Calculated properties

Compound, System, Method, Remark, Energy relative to the bulk monoclinic (P21/c) phase and free H2O at 0 K [meV per cation]
"freestanding (010)-oriented Hf0.5Zr0.5O2 thin film 4 cation layers thick, cut from the ferroelectric orthorhombic Pca2_1 phase", "P ∥ c, alternating Hf/Zr planes, 2 H2O(ads)/27 Å² on each face", PBEsol on r2SCAN+rVV10 geometries, not checked against measurements, -23.0
unsupported 6-cation-layer ZrO2 (010) slab cleaved from the centrosymmetric orthorhombic Pbcn phase, "hkl in the 5.0 × 5.6 × 5.2 Å cell setting, 2 H2O/26 Å² adsorbed on each face", PBEsol on r2SCAN+rVV10 geometries, not checked against measurements; the Pbcn crystal isn't quite a minimum; it may have no barrier to the lower form; only metastable, 121.0